Crystal; Case; Method; Remark; Nearest Co neighbor distance of the Ti solute [angstrom]; Nearest Si neighbor distance of the Ti solute [angstrom]; Bader charge of the titanium solute [e]; V_Vor(Ti solute) [Å³]
Ti substituting for Si at the coincidence interface of Si-terminated CoSi2(111) with two sheets of graphene; most stable site, one solute atom per 1.10 nm², matched at 3:7 surface cells, rotated by 10.9°, graphene strained by 0.1% and 0.1%; r2SCAN+rVV10; an idealized interface, with no sites tried inside the graphene; 2.34; 2.66; 1.43; 14.0